First-principles data

## Ni2HfGe2 (P4/nmm), (100) surface, 3.8 Å film
LDA results
remark: doubtful: it includes the strain energy of another functional's geometry
E$_{surf}$: 1.56 J/m2